monoclinic MgP2O6 (magnesium metaphosphate) (space group C2), compare: structure; RPBE against the same structure; RPBE energy above the lower-energy polymorph in the attempt's report: -15 meV atom⁻¹